Simulation summary

When thermal ALD of CuAl2 on Al/Cu-terminated θ-CuAl2(101) from [CuCl]3, then AlI3, then H2 (doses: 10 Pa for 2 s then 100 Pa for 10 s then 100 Pa for 10 s, with 5 s purges) is calculated with a mean-field microkinetic model on rev-vdW-DF2 (worse than guessing on published processes) (remark: this model missed its lab check; growth may be false or begin too cold, as the functionals may put it too far downhill; growth from the precursor alone may be false; saturation is unsure, as dense layers rebuild the surface; by-products leave only because the model's crowding weakens their binding; self-limited growth, off the film's composition), the net areal density of Al atoms added per cycle at 200 °C is 0.00 atoms/nm², the net areal density of Cu atoms added per cycle at 200 °C is 0.67 atoms/nm², the net areal density of Al atoms added per cycle at 300 °C is 0.00 atoms/nm², the net areal density of Cu atoms added per cycle at 300 °C is 8.8 atoms/nm², the net areal density of Al atoms added per cycle at 400 °C is 0.00 atoms/nm² and the net areal density of Cu atoms added per cycle at 400 °C is 9.9 atoms/nm².